RbAgI2 (space group No. 164) / PBE / hole conductivity effective mass (directional harmonic mean) 1.009 m₀
ZrPtS4 (space group P2/m), -3% biaxial strain in the (100) plane / PBE+rVV10L / hole conductivity effective mass (directional harmonic mean) 0.530 m₀
ordered LaGa0.5In0.5O3 (space group No. 123) / LDA (remark: doubtful) / hole conductivity effective mass (directional harmonic mean) 0.601 m₀
zircon (ZrSiO4) / PBEsol / hole conductivity effective mass (directional harmonic mean) 2.323 m₀
chalcopyrite cadmium silicon diarsenide / r²SCAN / hole conductivity effective mass (directional harmonic mean) 0.158 m₀
ordered HTa0.5Nb0.5O3 (space group No. 146) / LDA / hole conductivity effective mass (directional harmonic mean) 1.040 m₀
Pb6SSe5 (space group No. 8) / PBE / hole conductivity effective mass (directional harmonic mean) 0.266 m₀
Mn2SeSO8 (space group No. 38), +2% (001) biaxial strain, out-of-plane dimension fixed / r²SCAN / hole conductivity effective mass (directional harmonic mean) 1.234 m₀ / maximum spin magnetic moment on a single atom 4.586 μ_B / average in-plane normal stress (+ tensile, − compressive) 3.166 GPa